Computed values

According to DFT (LDA), TiSiO4 in P-6m2, no. 187 (+1% uniaxial strain along [1-100]) has an a of 5.587 angstrom, a length of lattice vector c of 8.989 angstrom, a density of 1.927 g/cc, a nearest-neighbor distance averaged over all atoms of 1.653 angstrom, a shortest Ti nearest-neighbour distance of 1.784 angstrom and a longest Ti–X distance (X = first-shell neighbor) of 1.789 angstrom.
According to DFT (LDA), In2GaAlO6 in P-6m2, no. 187 (at 8 GPa) has a ΔV/V0 of -3.508 %.